Computed values

Q: What does a fit to the RPA's screening (on r²SCAN's bands) give for AlVO4-type aluminium orthophosphate?
A: The reciprocal screening length is 1.47 Å⁻¹.